Computed values

Formula, Space group, Case, Functional, Remark, Result
In2O2BrI, P4mm, -, PBE+D3, -, average volume per atom 21 Å³ per atom
SnGeS2, -, "2D sheet, fixed SnGeSe2 cell", DFT-LDA, -, CBM depth below vacuum 4.1 eV
Zr2InC MAX phase, -, -, PET-MAD-S 1.6 (machine-learned potential), -, average volume per atom 18 Å³ per atom
H2ZrMoO6, R-3, -, SevenNet-l3i5 (machine-learned potential), -, average volume per atom 9 Å³ per atom
LuKTe2, I4/mcm, -, vdW-DF-C09, -, electron effective mass m* 0.99 mₑ
GaAlN2, P3m1, uniaxial strain ∥ [1-100]: +1%, AM05, -, harmonic mean of the directional hole effective masses 0.597 mₑ
MgScS2I, I-4m2, "+1.5% equibiaxial strain in (001), other strain components zero", GLLB-SC, -, computed smallest valence-to-conduction band gap at the same k-point 4.147 eV
Sb2Te3, -, 2D sheet, GGA-PBE, -, IP 5.0 eV
Cu2S, Cmcm, -, WC, doubtful: it relaxed to a cell whose proportions differ from the given one's by over 8%, K_0 61 GPa
Rb2CdSe2O6, R-3m, -, GGA-PBE, -, electron effective mass m* 0.60 mₑ
GeO, Pnma, -, rev-vdW-DF2, -, harmonic mean of the directional hole effective masses 0.517 mₑ
Hf3ZrO8, P-4m2, +2% biaxial strain in the (110) plane, GGA-PBE, -, average volume per atom 12 Å³ per atom